Within DFT-r2SCAN, ScZrSnC (11-20) in P63mc (slab thickness = 5.0 Å) is found to have an average nearest-neighbour interatomic distance of 2.390 Å, a height difference between the highest and lowest nuclei in the film of 3.173 Å and a shortest interatomic contact of 2.125 Å.
Within TM, Sc2HfIr3 (110) in P4/mmm (slab thickness = 8.8 Å) is found to have a vacuum work function of 4.25 eV.
Within TM, the (010) surface of CdSn5Se6 in C2/m (12.5 Å film) is found to have an EA of 3.81 eV.
Within HISS, NbRhCoGa in I-4m2 is found to have a DOS within ~0.4 eV of EF of 0.108 states/eV per atom, a GH of 108.9 GPa, a Hill Young's modulus EH of 283.2 GPa, a C11 of 319.3 GPa, a C12 of 184.5 GPa and a C13 of 185.2 GPa.
The point defect C_Si (7-fold site) in Fe3Al2Si3 in P-1 (C doping level: 8.33%) was studied in DFT-HSE06, where its unit-cell edge length a equals 4.484 Å, its cell length b equals 6.252 Å, its c-axis lattice parameter equals 7.322 Å, its average of the 7 shortest interatomic distances from the doping site equals 2.269 Å and its change in cell volume per atom equals -1.566 %.
Within HISS, KScS2 (11-20) in R-3m (slab thickness = 7.6 Å) is found to have an EA of 1.93 eV.
Within HISS, CsRb2MgBr5 (100) in Immm (slab thickness = 10.5 Å) is found to have a computed minimum direct band gap of 4.968 eV.
Within DFT-r2SCAN, In4Bi3SbO8 in R-3m is found to have an InBiO2–InSbO2 mixing energy (R-3m endmembers as reference) of -3.652 meV/atom.
Ca2Mg3Y (110) in P4/mmm (slab thickness = 10.8 Å) was studied in DFT-r2SCAN, where its DOS within ~0.2 eV of EF equals 0.871 states/eV per atom.
K3Rb2AuO2Te in P-4m2 was studied in MACE-MPA-0 (machine-learned potential), where its GH equals 11.87 GPa, its Hill Young's modulus EH equals 30.53 GPa, its frequency of the highest optical mode at Γ in the computed cell equals 537.2 cm⁻¹, its K5AuO2Te–Rb5AuO2Te mixing energy (P4/mmm endmembers as reference) equals 7.278 meV/atom, its νH equals 0.285 and its speed of sound (longitudinal, polycrystalline) equals 3.276 km/s.
Within rev-vdW-DF2, a sheet of Sc2Se3 in P-3m1 (3 layers) is found to have an ionisation energy of 6.38 eV.
Within DFT-PBEsol, the point defect Ag_Mo in MoP2 in Cmc21 (1/12 substitution) is found to have a ΔE_sub of 4.04 eV.
Mg6RhAg (100) in I4/mmm (slab thickness = 11.4 Å) was studied in TM, where its vacuum work function equals 3.98 eV.
Within r2SCAN+SOC, Sr4MgLa in Amm2 is found to have a DOS within ~0.4 eV of EF of 1.366 states/eV per atom.
MgOsO4 (010) in Cmmm (slab thickness = 6.5 Å) was studied in DFT-r2SCAN, where its computed electronic band gap equals 0.00 eV.
Within r2SCAN+D4+SOC, AgZn2Ga in P4/mmm (remark: doubtful) is found to have an average Fermi velocity of 10.75 10⁵ m/s.
The point defect Cu_Pt in Ca3Pt6PdB2 in C2/m (1/18 substitution) was studied in DFT-r2SCAN, where its ΔE_sub equals 1.10 eV.
I substituting for Te (site 1 of 5) in Mg2Cd4SeTe5 in P3m1 (1 in 15) was studied in DFT-HSE06, where its computed widest DOS gap near the Fermi level EF equals 1.153 eV and its computed energy of the lowest unoccupied state relative to the highest occupied state equals 0.000 eV.
The point defect N_O (next to 3 Sc) in BaSc2O4 in Cmcm (1/24 substitution) was studied in ωB97X, where its computed widest DOS gap near the Fermi level EF equals 7.799 eV, its computed energy of the lowest unoccupied state relative to the highest occupied state equals 7.799 eV, its net μ_spin per cell equals 1 μB and its largest atomic spin magnetic moment equals 0.577 μB.
Within PET-OMAD-S (machine-learned potential), KHg2AlS4 (001) in I222 (slab thickness = 12.7 Å) is found to have a surface energy per unit area of 0.15 J/m2.
Within DFT-PBEsol, the point defect As_i^{0} in Ga2PAs in P1 (pure-element reservoirs, 32-atom supercell) is found to have a formation enthalpy of 3.43 eV.
Within DFT-HSE06, the point defect S_C (6-fold site) in Al6C3N2 in R-3m (1/12 substitution) is found to have a ΔE_sub of 1.87 eV.
Within DFT-r2SCAN, Mn substituting for Ta (site 1 of 2) in 6R-TaS2 in R3m (1 in 8) is found to have a DOS within ~0.4 eV of EF of 0.455 states/eV per atom and a largest atomic spin magnetic moment of 3.780 μB.
Sn3O4 (100) in Pbam (slab thickness = 14.6 Å) was studied in DFT-PBEsol, where its ionisation energy equals 5.29 eV.